Calculated properties

compound	symmetry	case	method	computed smallest direct gap [eV]
BaPd2S4	P21/m, #11	+1.6% biaxial strain in the (001) plane	GW (G0W0 from PBE)	1.815
Be4CdTe5	P3m1, #156	-	WC	1.155